Simulation summary

formula, symmetry, system, functional, Bader effective charge of an individual O atom at a distance of 3.9 Å from the defect center [e], Bader effective charge of an individual O atom at a distance of 4.0 Å from the defect center [e], Bader effective charge of an individual O atom at a distance of 4.9 Å from the defect center [e]
monoclinic HfO2, P21/c, "Mg on Hf's site next to S on O's site, charge -2, on the O site with 3 Hf at 2.04 to 2.14 Å", r2SCAN, -1.31, -1.29, -1.29